LDA predicts that As substituting for S (site 4 of 4) in WVS2Se2 (P1) (1 in 8) (remark: doubtful: the cell may not be fully relaxed) has a N(E) within ~0.4 eV of E$_{F}$ of 0.595 states/eV per atom. HSE06 gives Ga4NP2As (P3m1) a N(E) within ~0.4 eV of E$_{F}$ of 0.037 states/eV per atom. HSE06 predicts that a substitutional O impurity at the H site in perovskite LiNiH$_{3}$ (1/24 substitution) has a N(E) within ~0.4 eV of E$_{F}$ of 0.130 states/eV per atom. optB88-vdW predicts that Ni$_{6}$In$_{2}$C (Fm$\bar{3}$m, cubic) has a N(E) within ~0.4 eV of E$_{F}$ of 0.523 states/eV per atom. HSE06+D3(BJ) gives a neutral Nb antisite on the Mo site (next to 3 S and 3 Se) in Nb$_{2}$Mo$_{3}$S$_{7}$Se$_{3}$ (Cm, monoclinic) (45-site supercell) (remark: doubtful: the average over energy may be far from the value at the Fermi level itself, and can even change the other way) a N(E) within ~0.4 eV of E$_{F}$ of 0.199 states/eV per atom. GAM gives a neutral Sc vacancy in ScHfPt$_{4}$In$_{2}$ (P$\bar{6}$m2, hexagonal) (32-site supercell) a N(E) within ~0.4 eV of E$_{F}$ of 0.549 states/eV per atom. r2SCAN+rVV10 gives a neutral Ni vacancy (site 1 of 2) in PtNi$_{2}$Ga (I$\bar{4}$m2, tetragonal) (32-site supercell) a N(E) within ~0.4 eV of E$_{F}$ of 1.106 states/eV per atom. PBEsol predicts that YB4 (P4/mbm) has a N(E) within ~0.4 eV of E$_{F}$ of 0.111 states/eV per atom. BEEF-vdW gives a neutral Nb vacancy (site 3 of 4) in ZrTaNb$_{4}$N$_{6}$ (P3m1, trigonal) (48-site supercell) a N(E) within ~0.4 eV of E$_{F}$ of 0.305 states/eV per atom. r2SCAN+SOC gives a neutral Mg antisite on the Rh site in Mg$_{2}$RhAu (P4/mmm, tetragonal) (32-site supercell) a N(E) within ~0.4 eV of E$_{F}$ of 0.294 states/eV per atom. LDA predicts that Sc3RuCoAl4 (P-6) has a N(E) within ~0.4 eV of E$_{F}$ of 0.601 states/eV per atom. vdW-DF2 predicts that a substitutional Pb impurity at the Al site (site 3 of 3) in RuNi$_{4}$Al$_{5}$ (P4/mmm, tetragonal) (1/20 substitution) has a N(E) within ~0.4 eV of E$_{F}$ of 0.485 states/eV per atom. HSE06 predicts that a substitutional As impurity at the P site in YNiP$_{2}$ (I$\bar{4}$m2, tetragonal) (1/18 substitution) has a N(E) within ~0.4 eV of E$_{F}$ of 0.253 states/eV per atom. r2SCAN predicts that In substituting for Si in A15 Mo3Si (Pm-3n) (25% In) has a N(E) within ~0.4 eV of E$_{F}$ of 0.466 states/eV per atom. HSE06 predicts that Au$_{2}$Cu$_{2}$Sn$_{3}$Bi (P3m1, trigonal) has a N(E) within ~0.4 eV of E$_{F}$ of 0.365 states/eV per atom. r2SCAN gives Cu substituting for Ag (next to 8 Ag and 4 Au) in AuAg2 (Fddd) (1 in 16) a N(E) within ~0.4 eV of E$_{F}$ of 0.273 states/eV per atom.